Calculated properties

crystal  theory  remark  length of the breaking Ti-C bond in the transition state [Å]  zero-point energy correction to the forward activation energy [eV]
surface step Ti(CH₂)(ads) → Ti(ads) + CH₂(ads) on Ti₅Si₃(0001) with mixed Si/Ti termination  rev-vdW-DF2  the saddle has no imaginary mode on a rigid slab; the program warned about an electronic state  2.86  0.00